First-principles data

Within DFT-r2SCAN, CuPt5 (space group C2/m, no. 12) is found to have a shortest interatomic distance d_min of 2.694 Å.

Within DFT-PBEsol, the (001) surface of EuPtGe (space group P213) (6.5 Å film) is found to have a shortest interatomic distance d_min of 2.384 Å.

Within DFT-HSE06, Y2Ba2O5 (space group C2/m, no. 12) is found to have a shortest interatomic distance d_min of 2.209 Å.

Within DFT-r2SCAN, NbTaN (space group P2_1/m, no. 11) is found to have a shortest interatomic distance d_min of 2.145 Å.

Ga4Ca (space group C2/m, no. 12) was studied in DFT-r2SCAN, where its shortest interatomic distance d_min equals 2.462 Å.

HfLi2Na2O4 (space group C2/m, no. 12) was studied in DFT-r2SCAN, where its shortest interatomic distance d_min equals 1.916 Å.

La2CoAg (space group P21/m) was studied in DFT-r2SCAN, where its shortest interatomic distance d_min equals 2.511 Å.

Within DFT-HSE06, CuBSSe (space group Cc) is found to have a shortest interatomic distance d_min of 1.940 Å.

The (11-20) surface of FeCo4Ni (space group P3m1) (6.1 Å film) was studied in DFT-r2SCAN, where its shortest interatomic distance d_min equals 2.349 Å.

In3Pt2Y2 (space group C2/m, no. 12) was studied in DFT-r2SCAN, where its shortest interatomic distance d_min equals 2.742 Å.

Within DFT-r2SCAN, AgPd6Mn2 (space group C2/m, no. 12) (remark: not the ground state) is found to have a shortest interatomic distance d_min of 2.713 Å.

BeTlCl3 (space group C2/m) was studied in DFT-HSE06, where its shortest interatomic distance d_min equals 1.978 Å.

Zr3Hf2ScN6 (space group C2/m, no. 12) was studied in DFT-r2SCAN, where its shortest interatomic distance d_min equals 2.237 Å.

Within DFT-r2SCAN, Pt5Ge (space group C2/m, no. 12) is found to have a shortest interatomic distance d_min of 2.489 Å.

Pt2Ni5 (space group C2/m) was studied in DFT-PBEsol, where its shortest interatomic distance d_min equals 2.438 Å.

La2AgGa10 (space group C2/m) was studied in DFT-r2SCAN, where its shortest interatomic distance d_min equals 2.451 Å.